First-principles data

[HSE06 at r2SCAN's lattice] HfSiO4 (space group I41/amd), Si on Hf's site next to a vacancy of O, charge -2, C1 symmetry, atom: the defect's Si, with 3 O as neighbours: single-atom (Einstein) wavenumber (stiffest axis, with all other atoms held) = 333 cm-1
[DFT-r2SCAN] Ru (space group P63/mmc, No. 194), substitutional Mn-Mn pair on Ru sites, 96-site supercell, 2.67 Å apart, on lattice sites 2.65 Å apart, sharing 4 host neighbours, antiparallel moments: change in the relaxation volume on pairing = 0.1 Å³, largest displacement of a host atom = 0.01 Å, Bader charge of Mn = 0.66 e, shortest Mn-Ru distance = 2.64 Å, displacement of Mn off the lattice site = 0.01 Å
[DFT-r2SCAN] an O vacancy with added H and OH near the interface of HfO2/SiO2 on Si(001), 0.1 Å into the amorphous SiO2 from interface 1, the upper (001) face of Si against SiO2 (remark: one site in one model; shallow levels aren't counted; a lower structure may be missing): stable charge across the gap of Si = 0.00 e
[r2SCAN+rVV10] glassy Ta2O5, reaction Ta-O + CH3OH → Ta-OCH3 + H-O of one molecule with one Ta-O bond, at one 1.84 Å bond picked as typical, with the attacked Ta bonded to 6 O, and the leaving O to 2 Ta at an angle of 145° to the bond, in the product (remark: a learned potential made the glass; other bonds change too; the attacked bond doesn't fully break): distance from the attacked Ta to the leaving O = 2.04 Å, distance from the attacked Ta to the molecule's O = 2.06 Å, distance from the molecule's O to the transferred H = 3.07 Å, distance from the leaving O to the transferred H = 0.98 Å